Simulation summary

With r²SCAN+rVV10, we obtain for BiLiFr₂I₆ [Fm-3m, no. 225] an E_f of -1.20 eV/atom.

Calculations on W₄MgSr₆O₁₈ [P1, no. 1] with r²SCAN+U yield an E_f of -2.79 eV/atom.

With r²SCAN, we obtain for AgLa₂SbS₅ [Cmc2₁, no. 36] an E_f of -1.42 eV/atom.

Calculations on NbW6Mo [Cmmm] with r²SCAN yield an E_f of -0.03 eV/atom.

Calculations on Ni₆ScB₄ [I-42m, no. 121] with r²SCAN yield an E_f of -0.33 eV/atom.

Calculations on C18H26CuN4O4S2 [P-1] with r²SCAN+rVV10 yield an E_f of -0.20 eV/atom.

Calculations on Pu₂TlRb₃O₉ [P-3m1, no. 164] with r²SCAN+U yield an E_f of -2.10 eV/atom.

Calculations on Mn₃Na₂Br₈ [R-3m, no. 166] with r²SCAN+U+rVV10 yield an E_f of -1.41 eV/atom.

Calculations on ordered Hf₂Se₀.₅S₀.₅ [P-6m2, no. 187] with r²SCAN yield an E_f of -1.05 eV/atom.

Calculations on NiMo₂Ti₃ [P4/mmm, no. 123] with r²SCAN yield an E_f of -0.17 eV/atom.

Calculations on La6CP2S3 [C2/m] with r²SCAN+rVV10 yield an E_f of -1.90 eV/atom.

With r²SCAN, we obtain for Fe4CoGa2 [R-3m] an E_f of -0.10 eV/atom.

With r²SCAN, we obtain for Zr₂O [P-31m, no. 162] an E_f of -1.99 eV/atom.

Calculations on RhScGe [Pnma, no. 62] with r²SCAN yield an E_f of -1.05 eV/atom.

Calculations on AlCs₂BS₄ [Fddd, no. 70] with r²SCAN+rVV10 yield an E_f of -1.25 eV/atom.

Calculations on FeAgZn4 [P4/mmm] with r²SCAN yield an E_f of 0.00 eV/atom.

Calculations on Ni5Pt6Ge [Immm] with r²SCAN yield an E_f of -0.17 eV/atom.

With r²SCAN, we obtain for Tb2InGe2 [P4/mbm] an E_f of -0.83 eV/atom.

Calculations on NpSr₃Na₂S₆ [C2/m, no. 12] with r²SCAN+rVV10 yield an E_f of -2.08 eV/atom.

With r²SCAN+rVV10, we obtain for C₁₅H₁₉NO₄ [P-1, no. 2] an E_f of -0.29 eV/atom.

Calculations on Cu₃RhSr₄ [Pmm2, no. 25] with r²SCAN yield an E_f of -0.10 eV/atom.

Calculations on BaTlKF₆ [P-31c, no. 163] with r²SCAN yield an E_f of -2.94 eV/atom.

With r²SCAN+rVV10, we obtain for Tl4Sc3NpSe8 [R-3m] an E_f of -1.42 eV/atom.

Calculations on BaSrRh2Ge2 [P4mm] with r²SCAN+rVV10 yield an E_f of -0.75 eV/atom.